Calculated properties

Ag diffusion in fcc Ir (bulk); RPBE (remark: the same calculation in r2SCAN missed its lab check); energy of substitutional Ag relative to the lowest-energy Ag configuration there: 0.00 eV; energy of the Ag_Ir–V_Ir pair relative to the most stable Ag state there: 1.36 eV